{"formula": "hexagonal lanthanum oxide", "sg": "P-3m1, No. 164", "case": "(Zr_{La}–F_{O}) defect complex, charge -1, spin 1/2, on the O site with 6 La at a mean 2.73 Å, about C1 symmetry, nucleus: La with 7 O at 2.30 to 2.92 Å, 3.68 Å from the atom with the most spin", "xc": "HSE06", "remark": "the cell is far too small for this state; the isotropic part lacks core polarization", "smallest-magnitude principal value of the HFC tensor A(¹³⁹La) [MHz]": -1.31, "intermediate-magnitude principal value of the ¹³⁹La hyperfine tensor [MHz]": -3.13, "principal ¹³⁹La hyperfine coupling of largest magnitude [MHz]": 18.5}